When a C atom (in C5H5Mg; bonded to H, 2 C and Mg; one of 5 alike) of reacted MgCp2 (split into C5H5Mg (on O) and C5H5 (on Si)) on SiO<sub>2</sub> (amorphous, dried, strained and exposed Si, free OH: 1.4/nm²) (surface concentration Γ = 0.69 nm⁻²) is calculated with HSE06 ΔSCF on r2SCAN+rVV10 geometries (remark: not checked against measurements; one small patch, and a learned potential made the glass; the surface is metastable, as it has a lower form; other products may be lower), the shift in carbon 1s binding energy from that of carbon bonded to H, 2 C and Mg in gaseous bis(cyclopentadienyl)magnesium is 0.31 eV.